Calculated properties

Crystal  Symmetry  Case  Theory  Result  experimental value
BaRhSi  P2_13  -2% equibiaxial strain in (110)  r²SCAN  mass density 6.172 g cm⁻³; nearest-neighbor distance averaged over all atoms 2.562 Å; shortest Si–X distance (X in the first shell) 2.350 Å; largest Si–ligand distance in the first coordination shell 2.385 Å; out-of-plane strain normal to (110) 2.661 %  -
Th2NAsO  P2/m  -  HSE06  mass density 9.582 g cm⁻³; nearest-neighbor distance averaged over all atoms 2.505 Å  -
Mo3Si2  P4/mbm  -  r²SCAN  mass density 8.029 g cm⁻³; nearest-neighbor distance averaged over all atoms 2.505 Å; unit-cell edge length a 6.570 Å; lattice parameter c 3.296 Å; average first-shell bond length around the Mo site 2.548 Å  Mo3Si2 (tetragonal, I4/mcm): density = 8.08 g/cm³ (theoretical density)
YPd2Sn2  I4/mmm  -  r²SCAN  mass density 8.144 g cm⁻³; nearest-neighbor distance averaged over all atoms 2.789 Å; unit-cell edge length a 4.501 Å; lattice parameter c 10.85 Å; mean Sn-site bond distance (CN = 5) 2.645 Å  -